Au5GaAl (Imma) by r2SCAN -> nearest neighbours (Au–Al) 2.61 Å, nearest neighbours (Au–Ga) 2.65 Å
Ru2LiO4 (Pnma) by r2SCAN -> field gradient Vzz (Li) 0.21 ×10²¹ V/m², field gradient's asymmetry (Li) 0.34, quadrupole coupling size (Li) 0.204 MHz, highest NQR line (Li) 0.104 MHz
Mg3GaSn2 (Cmmm) by r2SCAN -> states at Fermi level with spin-orbit coupling 0.34 per eV per atom
C17H18O3 (P-1) by HSE06 -> calculated least direct gap 3.62 eV, calculated band gap with spin-orbit coupling 3.45 eV
MnFe4Pt15 (P4/mmm) by r2SCAN -> volume 14.7 Å³ per atom
IrSrTeO6 (P312) by r2SCAN -> electron density of states mass 12 m_e, effective density of conduction states at 300 K 9.8e+20 per cm³, distance to the next conduction band of its spin 1.87 eV, hole mass 4.3 m_e, hole density of states mass 4.3 m_e, effective density of valence states at 300 K 2.2e+20 per cm³
CdMg2Se3 (Cc) by r2SCAN+rVV10 -> bulk modulus 52 GPa
YPd4In8 (I4/mmm) by r2SCAN -> electrons per atom (filled shells, In 5p) 2.1, band centre from the Fermi level (filled shells, In 5p) -3.70 eV